Computed values

* NaAlSi in P4/nmm: r2SCAN energy of formation -0.15 eV per atom
* TaMo2 in I4/mmm: PBE energy of formation -0.17 eV per atom
* Ni2Ga3 in P-3m1: PBEsol energy of formation -0.46 eV per atom
* HfTi2N3 in I4/mmm: LDA energy of formation -2.12 eV per atom
* CsCl-type RuAl: r2SCAN energy of formation -0.72 eV per atom [observed: formation enthalpy = -120 kJ/mol]
* MoRuN in P4/nmm: vdW-DF (remark: doubtful: it includes the strain energy of another functional's geometry) energy of formation -0.16 eV per atom
* Hf2TiC2N in P-3m1: PBE energy of formation -1.22 eV per atom
* TiNbC in R3m: r2SCAN energy of formation -0.66 eV per atom